Calculated properties

formula & space group & case & theory & remark & result \\
\hline
PtPdAuBi & F-43m & Mg substituting for Bi, 1 in 8 & r2SCAN & - & density of states within about 0.4 eV of the Fermi energy 0.392 states/eV per atom \\
Hf$_{3}$Te$_{2}$ & I4/mmm & - & HSE06 & - & density of states within about 0.4 eV of the Fermi energy 0.333 states/eV per atom \\
Ru & R$\bar{3}$m & neutral H interstitial defect, 36-atom supercell & SOGGA & - & density of states within about 0.4 eV of the Fermi energy 0.862 states/eV per atom \\
Li$_{2}$IrBr$_{5}$Cl & P1 & - & optPBE-vdW & - & density of states within about 0.4 eV of the Fermi energy 0.704 states/eV per atom; formation energy referenced to the R$\bar{3}$ phases of Li$_{2}$IrCl$_{6}$ and Li$_{2}$IrBr$_{6}$ 0.860 meV/atom \\
Ba$_{3}$ZrRu$_{2}$O$_{9}$ & P6$_{3}$/mmc & - & r²SCAN+D3(BJ)-ATM & - & density of states within about 0.4 eV of the Fermi energy 0.460 states/eV per atom \\
Ta$_{3}$NbRu$_{5}$Co & Cm & - & HSE06 & - & density of states within about 0.4 eV of the Fermi energy 0.289 states/eV per atom \\
Sr$_{14}$CaMg & P4/mmm & neutral Sr vacancy defect (site 4 of 5), 32-atom supercell & r2SCAN & - & density of states within about 0.4 eV of the Fermi energy 1.231 states/eV per atom \\
Cs$_{2}$PdCuCl$_{6}$ & I4/mmm & substitutional I impurity at the Cl site (next to 1 Cu), 1/24 substitution & optPBE-vdW & - & density of states within about 0.4 eV of the Fermi energy 0.327 states/eV per atom \\
Ta$_{2}$Co & I4/mcm & - & WC & - & density of states within about 0.4 eV of the Fermi energy 0.935 states/eV per atom \\
Pt$_{5}$AlSn & P4/mmm & neutral Al-on-Sn antisite defect, 28-atom supercell & PBEsol & - & density of states within about 0.4 eV of the Fermi energy 0.529 states/eV per atom \\
AgZn$_{2}$MnS$_{4}$ & I$\bar{4}$2m & substitutional In impurity at the Zn site, 1/8 substitution & r2SCAN & - & density of states within about 0.4 eV of the Fermi energy 0.272 states/eV per atom; spin polarization around the Fermi energy 95.17 %; total spin magnetic moment of the cell 17 μ_B; highest spin magnetic moment among all atomic sites 4.068 μ_B \\
MnCu$_{2}$In & Fm$\bar{3}$m & substitutional Mg impurity at the Mn site, 1/8 substitution & r2SCAN & - & density of states within about 0.4 eV of the Fermi energy 0.324 states/eV per atom; spin polarization around the Fermi energy -16.98 %; highest spin magnetic moment among all atomic sites 4.119 μ_B \\
V$_{5}$MnSi$_{2}$ & P$\bar{4}$m2 & neutral vanadium vacancy defect (site 2 of 2), 32-atom supercell & r2SCAN & doubtful: the average over energy may be far from the value at the Fermi level itself, and can even change the other way & density of states within about 0.4 eV of the Fermi energy 0.746 states/eV per atom \\
La$_{5}$B$_{2}$N$_{4}$O$_{2}$ & P$\bar{1}$ & neutral La vacancy defect (6-fold site), 26-atom supercell & r2SCAN & - & density of states within about 0.4 eV of the Fermi energy 0.149 states/eV per atom \\
W2V2S5Te3 & P3m1 & Mo substituting for W (next to 6 Te), 1 in 6 & r²SCAN+D3(BJ) & - & density of states within about 0.4 eV of the Fermi energy 0.266 states/eV per atom; spin polarization around the Fermi energy -7.66 %; total spin magnetic moment of the cell 5.888 μ_B; highest spin magnetic moment among all atomic sites 1.107 μ_B \\
MnHg$_{3}$Se$_{4}$ & P$\bar{4}$3m & substitutional Au impurity at the Mn site, 1/4 substitution & MVS & - & density of states within about 0.4 eV of the Fermi energy 0.213 states/eV per atom; spin polarization around the Fermi energy 43.06 %; total spin magnetic moment of the cell 14.01 μ_B; highest spin magnetic moment among all atomic sites 4.380 μ_B \\